According to HISS, an O vacancy with added NH near the interface of orthorhombic HfO2(100) on amorphous SiO2 (located 0.7 Å inside the orthorhombic HfO2 layer from interface 1) (remark: one site in one model; a metastable level in HSE06; the passivant doesn't stay bonded at the defect; its depth differs with its charge; the same calculation in HSE06 missed its lab check) has a transition level above valence band of orthorhombic HfO2 (+4/+3) of 2.64 eV, a transition level above valence band of orthorhombic HfO2 (+3/+2) of 2.57 eV and a transition level above valence band of orthorhombic HfO2 (+2/+1) of 3.33 eV.